DFT results

Compound, Method, Remark, Result
"CuI, doped with 10^15 cm⁻³ Se, grown at 250 °C with anion share 0.85", HSE (33% exact exchange) defect energies in mass action, -, log₁₀ of the free-hole density n_h in cm⁻³ 20.30; supersaturation Δμ 0.124 eV
"GaSb:Be (N_Be = 10^20.1 cm⁻³, T_growth = 700 °C, anion share = 0.83)", our DFT code (r²SCAN), -, log₁₀ of the free-hole density n_h in cm⁻³ 20.10; acceptor ionization energy 0.00997 eV; log10 concentration at the solubility limit (at./cm³) 20.60; supersaturation Δμ -0.339 eV
"GaAs, doped with 10^17 cm⁻³ Be, grown at 650 °C with anion share 0.8 and 10^−1 bar of hydrogen, annealed at 550 °C", VASP (PBEsol with hybrid band edges), -, log₁₀ of the free-hole density n_h in cm⁻³ 16.98; acceptor ionization energy 0.0202 eV; supersaturation Δμ -1.03 eV
"Ge with 46% Si, doped with 10^19.6 cm⁻³ Ga, grown at 750 °C", "HSE (25% exact exchange in Si, 33% in Ge) defect energies with mass action", -, log₁₀ of the free-hole density n_h in cm⁻³ 19.60; supersaturation Δμ -0.229 eV
gallium-doped Ge–10% Si alloy grown at 650 °C with a dopant concentration of 10^19.55 cm⁻³, VASP (PBEsol), -, log₁₀ of the free-hole density n_h in cm⁻³ 19.56; acceptor ionization energy 0.0107 eV; supersaturation Δμ -0.619 eV
"WS2, doped with 10^20.7 cm⁻³ Nb, grown at 1100 °C with anion share 0.88", HSE06 defect energies with mass action, -, log₁₀ of the free-hole density n_h in cm⁻³ 20.70; supersaturation Δμ -0.00297 eV
"ZnTe, doped with 10^19.7 cm⁻³ As, grown at 1000 °C with anion share 0.9 and 10^0 bar of hydrogen, annealed at 700 °C", VASP (PBEsol with hybrid band edges), -, log₁₀ of the free-hole density n_h in cm⁻³ 18.98; log₁₀(compensating charge density/cm⁻³) 19.31; supersaturation Δμ 0.320 eV
"WSe2 with 20% WS2, doped with 10^20.7 cm⁻³ Nb, grown at 900 °C with anion share 0.8", VASP (PBEsol with hybrid band edges), -, log₁₀ of the free-hole density n_h in cm⁻³ 20.70; acceptor ionization energy 0.149 eV; supersaturation Δμ 0.0884 eV
"ZnTe:P (11% ZnSe, [P] = 10^17.62 cm⁻³, growth temperature 1000 °C, anion share 0.31)", HSE (33% exact exchange) defect energies with mass action, -, log₁₀ of the free-hole density n_h in cm⁻³ 17.38; log10 concentration at the solubility limit (at./cm³) 19.42; supersaturation Δμ -0.881 eV
crystal of germanium grown at 900 °C with gallium impurities at a density of 10^20.06 cm⁻³, VASP (PBEsol), -, log₁₀ of the free-hole density n_h in cm⁻³ 20.06; log10 concentration at the solubility limit (at./cm³) 20.96
"ZnTe:Cu (N_Cu = 10^16.8 cm⁻³, T_growth = 600 °C, anion share = 0.98)", our DFT code (r²SCAN), -, log₁₀ of the free-hole density n_h in cm⁻³ 18.34; supersaturation Δμ -0.975 eV
"aluminum-doped 4H-SiC with a doping concentration of 10^20.7 cm⁻³, annealed at 1200 °C after growth at 2000 °C, an anion share of 0.5 and a hydrogen pressure of 10^−1 bar", VASP (PBEsol with hybrid band edges), "hydrogen from H2 or its compound with the anion, whichever gives it the lower chemical potential", log₁₀ of the free-hole density n_h in cm⁻³ 17.79; log10 concentration at the solubility limit (at./cm³) 20.01; supersaturation Δμ 0.472 eV